When Ge dissolved in Ni2Si (space group #62) (rich limits set by the pure elements or spontaneous vacancies, ignoring other compounds) is calculated with optB86b-vdW on r2SCAN geometries (remark: not checked against measurements), the Q_int (equilibrium, Ni-rich, from the most stable site) is 5.89 eV and the Q_int (equilibrium, Si-rich, from the most stable site) is 4.28 eV.
When dissolved Au in ZrSi2 (space group Cmcm) (rich limits set by the pure elements or spontaneous vacancies, ignoring other compounds) is calculated with RPBE on r2SCAN geometries (remark: not checked against measurements), the Q_int (equilibrium, Zr-rich, from the most stable site) is 4.37 eV and the Q_int (equilibrium, Si-rich, from the most stable site) is 3.54 eV.